Computed values

Compound, Space group, System, Theory, Result
NaEu(CO₃)₂, Pmc2₁, -, r2SCAN, spontaneous magnetization 0.62 T
Sr2Pd3BiSb4, P-4m2, -, r2SCAN+rVV10, R(450 nm) 46 %; R(550 nm) 46 %; R(633 nm) 47 %; R(650 nm) 46 %
ordered Ba₀.₅Ca₀.₅Pt, P6̄m2, -, r2SCAN, average interband dielectric loss factor ε″ over the 800–2500 nm band 22
HoGa₃ intermetallic, R3̄m, -, r2SCAN, Ho 5d partial density of states at the Fermi level per eV per Ho atom 0.40; Ga 4s partial density of states at the Fermi level per eV per Ga atom 0.072; Ga 4p partial density of states at the Fermi level per eV per Ga atom 0.22
Ag₆Br₅F, P3m1, -, r2SCAN+rVV10, EFG tensor eigenvalue Vzz for F 0.53 ×10²¹ V/m²; electric field gradient asymmetry η at the fluorine nucleus 0.00
C₆H₈Br₂HgN₂, P1̄, -, HSE06, theoretical band gap 3.82 eV
Zr2CoAs, P21/m, -, r2SCAN, number of 4d electrons per zirconium atom in filled states 3.1; EF-referenced center of mass of the occupied Zr 4d partial DOS -2.08 eV; number of 3d electrons per cobalt atom in filled states 7.8; EF-referenced center of mass of the occupied Co 3d partial DOS -2.01 eV; number of 4s electrons per arsenic atom in filled states 1.5; EF-referenced center of mass of the occupied As 4s partial DOS -11.96 eV
potassium platinum oxide (K₂PtO₂), Immm, -, r2SCAN, convex hull distance ΔE_hull 0.0 meV per atom; E_coh 3.82 eV per atom; volumetric mass density 6.18 g/cm³; formation enthalpy with spin-orbit coupling -1.206 eV per atom
sodium aluminum telluride (Na₃AlTe₃), P2₁/c, -, r2SCAN+rVV10, convex hull distance ΔE_hull 0.0 meV per atom; E_coh 3.05 eV per atom; volumetric mass density 3.72 g/cm³; formation enthalpy with spin-orbit coupling -0.950 eV per atom
lithium palladium iridium oxide (Li₄PdIrO₆), C2, -, r2SCAN shifted to the HSE06 gap, long-wavelength refractive index 2.60; electronic part of the relative permittivity (εel) 6.78; refractive index n (λ = 589 nm) 2.40; optical anisotropy Δn in the long-wavelength limit 0.505; birefringence Δn at 589 nm 0.786; threshold energy for direct absorption of 1 per micrometer 1.52 eV
BaCa2Ge2, P21/m, -, r2SCAN, Ba 5d partial density of states at the Fermi level per eV per Ba atom 0.15; Ca 3d partial density of states at the Fermi level per eV per Ca atom 0.12; Ge 4s partial density of states at the Fermi level per eV per Ge atom 0.020; Ge 4p partial density of states at the Fermi level per eV per Ge atom 0.40
Y2Pd5Zn2In, P4/mbm, -, r2SCAN, absorption cross section per unit volume of a small sphere in water from 400 to 700 nm 22 μm²/μm³; absorption cross section per unit volume of a small sphere in water from 700 to 1350 nm 4.7 μm²/μm³
La3NiAl, P42/mnm, -, r2SCAN, V/N 27.2 Å3/atom
Cu₂Au₂In intermetallic, C2/m, -, r2SCAN, average interband dielectric loss factor ε″ over the 800–2500 nm band 21
rubidium beryllium fluoride (RbBe₂F₅), C2, -, r2SCAN, absolute value of eQV_zz/h at the beryllium nucleus 0.461 MHz; highest nuclear quadrupole resonance frequency of beryllium 0.231 MHz
manganese indium fluoride (MnInF₃), Pm3̄m, -, r2SCAN+U, convex hull distance ΔE_hull 60 meV per atom; volumetric mass density 4.94 g/cm³
ordered NiGe₀.₂₅Si₀.₇₅, Pm, -, r2SCAN, interband imaginary permittivity ε″ at 3 eV 13; interband imaginary permittivity ε″ at 5 eV 15
Na3Sr2OsO6, C2/m, -, r2SCAN, convex hull distance ΔE_hull 32 meV per atom; E_coh 4.70 eV per atom; volumetric mass density 5.21 g/cm³; formation enthalpy with spin-orbit coupling -2.041 eV per atom
Mn₃NiPt₄ intermetallic, I4/mmm, -, r2SCAN, EFG tensor eigenvalue Vzz for Ni 7.94 ×10²¹ V/m²; electric field gradient asymmetry η at the nickel nucleus 0.00; absolute value of eQV_zz/h at the nickel nucleus 31.1 MHz; highest nuclear quadrupole resonance frequency of nickel 15.5 MHz
Ga3Al7, C2/m, -, r2SCAN, formation energy 0.06 eV per atom
Nb₂W₅ intermetallic, R3̄m, -, r2SCAN, elastic stiffness C11 430 GPa; elastic stiffness C12 190 GPa; elastic stiffness C13 207 GPa; elastic stiffness C33 402 GPa; elastic stiffness C44 133 GPa; elastic stiffness C14 -19.8 GPa
Ca2Ir3AuGe4, P-4m2, 193Ir Mössbauer spectrum, r2SCAN, site-averaged isomer shift δIS (rel. to Ir metal) 0.41 mm/s
lanthanum heptatantalate, P6̄c2, -, HSE06, theoretical band gap 4.72 eV
MgCuAu4Zn2, R-3m, -, r2SCAN, wavelength at the reflectance minimum 520 nm; reflectance at the dip 60 %